r2SCAN+rVV10 run on (111)-oriented La3RuN5 surface (space group I4/mcm) finished: WF = 2.8 eV
r2SCAN+rVV10 run on ZnTiO3 (space group R-3c) finished: ΔHf = -2.7 eV atom⁻¹; vs observed: ZnTiO3 (R-3): formation enthalpy = -309.1 kcal/mol (298 K)
r2SCAN+rVV10 run on HgBr2 (space group Fd-3m) finished: calculated band gap = 2.1 eV; vs observed: HgBr2 (Cmc21): band gap = 3.5 eV (end member of Hg(Br,I)2 series)
r²SCAN run on (001)-oriented Cu2In3Sn surface (space group Fmm2) finished: specific surface energy = 0.6 J m-2